Calculations on a Zn atom (bonded to 4 O; 3.95 Å from the defect) at an O vacancy holding one H (charge +1; as H on metal; the missing O was bonded to 2 In and 1 Ga; nearest metals Ga at 1.9 Å, In at 2.4 Å, In at 2.9 Å, Zn at 3.3 Å and Zn at 4.0 Å) in amorphous InGaZnO4 of low density (4.75 g/cm³) with HSE06 on r2SCAN geometries (remark: such values missed their lab check; a learned potential made the glass) yield a ⁶⁷Zn quadrupole coupling C_Q (eQV_zz/h) of 18.4 MHz.